YMn₄C₃ (yttrium manganese carbide) (space group Pm, #6)
functional: r2SCAN
mass per unit volume: 5.97 g/cc
atomization energy per atom: 5.09 eV atom⁻¹
density of states at the Fermi energy: 0.362 per eV per atom

Ru<sub>2</sub>VO<sub>6</sub> (ruthenium vanadium oxide) (space group #14)
functional: r2SCAN+U
mass per unit volume: 6.31 g/cc
formation energy with respect to competing phases: 7 meV/atom
density of states at the Fermi energy: 0.22 per eV per atom

Ag<sub>2</sub>SeS<sub>4</sub> (space group #1)
functional: r2SCAN
mass per unit volume: 3.81 g/cc
atomization energy per atom: 2.81 eV atom⁻¹

Ag2AlSn3Ge3 (space group P63/mmc)
functional: r2SCAN
mass per unit volume: 6.63 g/cc
formation energy with respect to competing phases: 284 meV/atom
atomization energy per atom: 3.15 eV atom⁻¹
density of states at the Fermi energy: 0.33 per eV per atom

W<sub>2</sub>ReBe<sub>4</sub>B<sub>4</sub> (tungsten rhenium beryllium boride) (space group #139)
functional: r2SCAN
mass per unit volume: 10.83 g/cc
formation energy with respect to competing phases: 198 meV/atom
atomization energy per atom: 5.91 eV atom⁻¹
density of states at the Fermi energy: 0.35 per eV per atom

IrWSe<sub>5</sub> (iridium tungsten selenide) (space group #1)
functional: r2SCAN+rVV10
mass per unit volume: 8.28 g/cc
formation energy with respect to competing phases: 42 meV/atom
atomization energy per atom: 4.63 eV atom⁻¹
density of states at the Fermi energy: 0.25 per eV per atom

Cu<sub>2</sub>ZrRuO<sub>6</sub> (copper zirconium ruthenium oxide) (space group #73)
functional: r2SCAN
mass per unit volume: 6.11 g/cc
formation energy with respect to competing phases: 128 meV/atom
atomization energy per atom: 5.34 eV atom⁻¹

Ba<sub>6</sub>Ni<sub>3</sub>O<sub>10</sub> (barium nickel oxide) (space group #44)
functional: r2SCAN
mass per unit volume: 6.32 g/cc
atomization energy per atom: 5.11 eV atom⁻¹
density of states at the Fermi energy: 0.243 per eV per atom